Simulation summary

Task: estimate the HSE06 result for TaNbVO$_{6}$ (P-31c).
Answer: sizes of the largest moments within atomic spheres (V) 2.05 μB

Task: estimate the HSE06 result for PaTiO$_{4}$ (P2/c).
Answer: sizes of the largest moments within atomic spheres (Ti) 0.59 μB